LiAuSe in Fddd was studied in r2SCAN+rVV10, where its shear modulus equals 8 GPa and its Young's modulus equals 22 GPa.
Within PBE, ScTaFe4 in F-43m is found to have a magnetic moment of 1.0 μ_B/atom.
Within r²SCAN, K4P2O7 in C2 is found to have a ρ_calc of 2.44 g/cm³ and an atomisation energy per atom of 4.69 eV/atom. Experiment gives K4P2O7 (phase not stated) a density of 2.33 g/cm³.
Within r²SCAN, AlP2O5N in Fmm2 is found to have a volume per atom of 18 Å³/atom.
BaCuSn in P63/mmc was studied in r²SCAN, where its volume per atom equals 30 Å³/atom.
Within HSE06, NiFeVO4 in Imma is found to have a magnetic moment of 0.1 μ_B/atom. When NiFeVO4 (spinel, Fd-3m) is measured, the saturation moment per atom is 0.1 μB.
sodium trichloride in Cmcm was studied in r²SCAN, where its volume per atom equals 27 Å³/atom.
CrSeCl in Pmmn was studied in PBE, where its ΔHf equals -0.8 eV/atom.
Within r²SCAN, CeMnNi4 in F-43m is found to have a volume per atom of 14 Å³/atom.
CdGeO3 ilmenite in R-3 was studied in HSE06, where its computed minimum direct band gap equals 3.52 eV.
Within r²SCAN, Rh2CuZn4Sn in R3m is found to have an incompressibility of 149 GPa.
Within r²SCAN, Gd3Co7B2 in R-3m is found to have a computed bandgap of 0.0 eV.
Within r²SCAN, Li2CoCl4 in Cmmm is found to have a ρ_calc of 2.68 g/cm³, a decomposition energy ΔEd (compound minus competing phases) of 3 meV/atom and an atomisation energy per atom of 3.49 eV/atom.
NaMg4As3 in R-3m was studied in PBE, where its ρ_calc equals 3.02 g/cm³, its decomposition energy ΔEd (compound minus competing phases) equals 17 meV/atom and its atomisation energy per atom equals 2.62 eV/atom.
Within r²SCAN, ThMnCoSb2 in I4/mmm is found to have an energy of the lowest non-altermagnetic order relative to the lowest altermagnetic order of 2.3 meV per magnetic atom, an average altermagnetic spin splitting of 0.105 eV, a maximum altermagnetic splitting ΔE_max of 0.72 eV and a spin polarisation of the current along its most favourable direction of 29 %.
Ca3Fe3O8 in P2/m was studied in r2SCAN+U, where its max. atomic moment equals 3.72 μB, its Js equals 0.34 T, its magnitude of the spin polarisation of the Fermi-level density of states equals 30 % and its FM stabilisation energy against the most favourable competing order equals -113 meV per magnetic atom.